DFT results

LiYMn3O8 (P3m1) by PBE+U → net magnetization 0.69 Bohr magnetons per atom
tetragonal ZrZn4Sb2As2 (P4/mmm), (001) plane strained biaxially by +1.5% by DFT (PBE) (remark: doubtful) → elastic strain energy 3.473 meV atom⁻¹
monoclinic SnGeSi4N8 (Pm), -3% biaxial strain in (001), no Poisson relaxation by GFN1-xTB (tight binding) (remark: doubtful) → effective mass of electrons 1.71 mₑ
Ga5As2Sb3 (R3m), -1% biaxial strain in the (0001) plane by DFT (PBEsol) → lattice strain perpendicular to the (0001) planes 0.489 %
rhombohedral Ge3Si3N8 (R3), (0001) plane strained biaxially by -1.5% by DFT (PBEsol) → average volume per atom 10.2 Å3/atom
trigonal SrGeMoO6 (P312) by DFT (PBE) → directionally averaged hole effective mass (harmonic mean) 2.551 mₑ
cubic Fe2GeN4 (Fd-3m) by optB88-vdW → net magnetization 0.58 Bohr magnetons per atom
InB2N3 (P-6m2) by PBEsol+D3 → electronic density of states near the Fermi level (within about 0.4 eV) 0.320 states/eV per atom
cubic CuCd intermetallic (Pm-3m), (001) plane strained biaxially by +1% by r2SCAN meta-GGA (remark: without LO-TO splitting) → highest optical phonon frequency at Γ 162 cm^-1
NiO (R-3m), +2% biaxial strain in the (11-20) plane by DFT (PBEsol) (remark: doubtful) → directionally averaged hole effective mass (harmonic mean) 0.794 mₑ [experiment: unstrained NiO (rocksalt, Fm-3m): hole mass 6 m_e]
rhombohedral Sb, +2% biaxial strain in (0001), no Poisson relaxation by PBE+D3(BJ) → elastic strain energy 9.612 meV atom⁻¹, ⟨σ∥⟩ (tension positive) 2.447 GPa
tetragonal MnCoNi6 intermetallic (P4/mmm) by r2SCAN meta-GGA → net magnetization 1.24 Bohr magnetons per atom